According to ωB97M-V//r2SCAN+rVV10, the reaction Al* + 3 F* + 2 SiI4(g) → Al vacancy + AlFI2(g) + 2 SiFI3(g) at a top Al atom (originally bonded to 5 F) on fivefold-coordinated site on the α-AlF₃ (01-12) surface (1.92 nm² cell) (remark: r2SCAN+rVV10 missed its lab check on which materials etch) has a ΔE_overall per atom removed of 4.96 eV.
At the HSE06-D3(BJ)//r2SCAN+rVV10 level, the reaction Ga* + 3 F* + 3 SiBr4(g) → Ga vacancy + GaBr3(g) + 3 SiFBr3(g) at a top Ga atom (originally bonded to 3 F and 2 O) on fluorine-passivated β-Ga₂O₃(010) with 11.6 fluorine atoms per nm² (1.37 nm² cell) (remark: r2SCAN+rVV10 missed its lab check on which materials etch; the surface is metastable, as it has a lower form) shows a ΔE_overall per atom removed of 1.32 eV.
At the r2SCAN+rVV10 level, the reaction Al* + 3 F* + THF(g) → Al vacancy + AlF3(THF)(g) at a top Al atom (originally bonded to 3 O and 3 F) on fluorinated α-Al₂O₃(0001) with 15.3×10¹⁴ F/cm² (1.37 nm² cell) (remark: not checked against measurements) shows a ΔE_overall per atom removed of 3.05 eV.
At the r2SCAN+rVV10 level, the reaction Zr* + 4 F* + CH4(g) → Zr vacancy + ZrF3(CH3)(g) + HF(g) at a top Zr atom (originally bonded to 6 F) on β-ZrF4(-111) (1.80 nm² cell) (remark: this method missed its lab check on which materials etch) shows a ΔE_overall per atom removed of 5.13 eV.
At the ωB97M-V//r2SCAN+rVV10 level, the etch reaction MgCl2(s) + 2 CH3CN(g) → MgCl2(CH3CN)2(g) of bulk MgCl2 (R-3m) (remark: only r2SCAN+rVV10 has a lab check's verdict) shows a ΔE_overall per atom removed of 0.83 eV.
According to RPBE//r2SCAN+rVV10, the reaction La* + 3 F* + NMe3(g) → La vacancy + LaF3(NMe3)(g) at a top La atom (originally bonded to 9 F) on LaF3(0001) (1.33 nm² cell) (remark: not checked against measurements) has a ΔE_overall per atom removed of 2.39 eV.
According to rev-vdW-DF2//r2SCAN+rVV10, the reaction Hf* + 4 F* + 2 Hhfac(g) → Hf vacancy + HfF2(hfac)2(g) + 2 HF(g) at a top Hf atom (originally bonded to 6 F) on amorphous HfF₄ (1.39 nm² cell) (remark: r2SCAN+rVV10 missed its lab check on which materials etch; one site of one small amorphous model) has a ΔE_overall per atom removed of 1.93 eV.
According to ωB97M-V//r2SCAN+rVV10, the reaction Hf* + 4 Cl* + HI(g) → Hf vacancy + HfCl3I(g) + HCl(g) at a top Hf atom (originally bonded to 4 O and 3 Cl) on HfO₂(-111) (monoclinic, chlorinated surface, 9.2 Cl/nm²) (1.31 nm² cell) (remark: r2SCAN+rVV10 missed its lab check on which materials etch; includes the strain of a crowded layer; may include a rearrangement of the surface) has a ΔE_overall per atom removed of 1.92 eV.
At the HSE06-D3(BJ)//r2SCAN+rVV10 level, the reaction Ni* + 2 CH3OH(g) → Ni vacancy holding 2 H + Ni(OCH3)2(g) at a top Ni atom (originally bonded to 5 O) on NiO(100) at zero adsorbate coverage (1.38 nm² cell) (remark: r2SCAN+rVV10 missed its lab check on which materials etch) shows a ΔE_overall per atom removed of 2.29 eV.
According to HSE06-D3(BJ)//r2SCAN+rVV10, the etch reaction HfF4(s) + 3 Hacac(g) → HfF(acac)3(g) + 3 HF(g) of bulk HfF4 (C2/c) (remark: only r2SCAN+rVV10 has a lab check's verdict) has a ΔE_overall per atom removed of 2.14 eV.
According to HSE06-D3(BJ)//r2SCAN+rVV10, the reaction Sn* + 4 F* + SiI4(g) → Sn vacancy + SnF3I(g) + SiFI3(g) at a top Sn atom (originally bonded to 6 F) on SnF₄(001) slab (1.65 nm² cell) (remark: r2SCAN+rVV10 missed its lab check on which materials etch) has a ΔE_overall per atom removed of 2.81 eV.
According to rev-vdW-DF2//r2SCAN+rVV10, the reaction Zr* + 4 F* + 4 Zn(C2H5)2(g) → Zr vacancy + Zr(C2H5)4(g) + 4 ZnF(C2H5)(g) at a top Zr atom (originally bonded to already come out onto the surface, 6.4 Å from its site, and has 6 F) on fluorinated (-111)-oriented slab of monoclinic ZrO₂ with 18.0 × 10¹⁴ fluorine atoms per cm² (in a rebuilt form of the surface, 1.33 nm² cell) (remark: r2SCAN+rVV10 missed its lab check on which materials etch; the surface has many rebuilt forms, and lower ones may exist; the surface is metastable, as it has a lower form) has a ΔE_overall per atom removed of 7.03 eV.
According to RPBE//r2SCAN+rVV10, the reaction Zn* + 2 HCl(g) + 2 THF(g) → Zn vacancy holding 2 H + ZnCl2(THF)2(g) at a top Zn atom (originally bonded to 3 O) on bare wurtzite ZnO(10-10) (1.34 nm² cell) (remark: not checked against measurements) has a ΔE_overall per atom removed of -2.14 eV.
According to rev-vdW-DF2//r2SCAN+rVV10, the reaction Ga* + 3 F* + 3 HI(g) → Ga vacancy + GaI3(g) + 3 HF(g) at a top Ga atom (originally bonded to 5 F) on GaF3(01-12) at its fivefold site (2.01 nm² cell) (remark: r2SCAN+rVV10 missed its lab check on which materials etch) has a ΔE_overall per atom removed of 2.03 eV.
At the RPBE//r2SCAN+rVV10 level, the reaction Cu* + 2 Cl* + HCOOH(g) → Cu vacancy + CuCl(HCOO)(g) + HCl(g) at a top Cu atom (originally bonded to 4 Cl) on CuCl₂(001) slab (1.67 nm² cell) (remark: r2SCAN+rVV10 missed its lab check on which materials etch; a lower magnetic state may exist; its electronic state is in doubt) shows a ΔE_overall per atom removed of 1.54 eV.
According to rev-vdW-DF2//r2SCAN+rVV10, the reaction Sn* + 4 F* + Hhfac(g) → Sn vacancy + SnF3(hfac)(g) + HF(g) at a top Sn atom (originally bonded to 5 O and 1 F) on SnO₂(110) (rutile, fluorinated, F coverage 9.3 nm⁻²) (1.29 nm² cell) (remark: r2SCAN+rVV10 missed its lab check on which materials etch; sensitive to the slab's thickness) has a ΔE_overall per atom removed of 4.60 eV.